crystal	space group	functional	spontaneous polarization [μC cm⁻²]
Mo2Na2O9Ti	P3c1	r2SCAN, at 0 K, by one route	77.3
tetragonal barium tetrafluorostannate	-	rev-vdW-DF2, at 0 K, by one route	0.0